Crystal; Symmetry; System; Functional; Remark; Calculated smallest direct gap [eV]
Li2Be2PAs; #99; -; HSE; -; 2.113
KLaGe2O6; #44; -; DFT-LDA; -; 0.821
WAlO4; #12; -0.5% (010) biaxial strain; DD-r2SCANH; -; 2.917
Mg2W3O8; #186; -; HSE; doubtful: the cells may differ in a second way, such as a distortion that only some of them made, so their differences needn't come from the stated change; 2.095